DFT results

| Formula | Symmetry | Case | Functional | Remark | Smallest-magnitude principal component of A(⁸⁹Y) [MHz] | ⁸⁹Y principal hyperfine coupling constant (intermediate in magnitude) [MHz] | ⁸⁹Y HFC principal value (largest in magnitude) [MHz] |
|---|---|---|---|---|---|---|---|
| cubic yttrium oxide | Ia-3 | V_Y center, charge 0, spin 1/2, on the Y site with 6 O at a mean 2.28 Å, about C2 symmetry, nucleus: Y with 6 O at 2.16 to 2.57 Å, 2.57 Å from the atom with the most spin, mean of 2 alike | HSE06 | the isotropic part lacks core polarization | 0.67 | 1.33 | 1.40 |